Task: estimate the r²SCAN result for Al5 Pt1 in P$\bar{3}$m1.
Answer: density of states within about 0.2 eV of the Fermi level 0.358 states/eV per atom

Task: estimate the r2SCAN+rVV10 result for Ga4 In1 N4 Sb1 in R3m (remark: doubtful).
Answer: density of states within about 0.2 eV of the Fermi level 0.126 states/eV per atom